Calculated properties

Formula  System  Functional  Remark  Stable charge state q at E$_F$ = E$_V$ (Si$_{0.75}$Ge$_{0.25}$) [e]  Stable defect charge state at E$_F$ = E$_C$ of Si$_{0.75}$Ge$_{0.25}$ [e]
Si vacancy near the SiO$_2$/relaxed Si$_{0.75}$Ge$_{0.25}$(001) interface  1.2 Å into the Si0.75Ge0.25 from interface 1, at a site bonded to 1 Ge + 1 O + 2 Si  TASK  one site in one model; shallow levels aren't counted; includes a wider rearrangement of the stack; its rebonding leaves an atom further out short of a bond  0.00  -1